DFT (PBEsol) run on CaMgO2 in #166 finished: computed band gap = 4.32 eV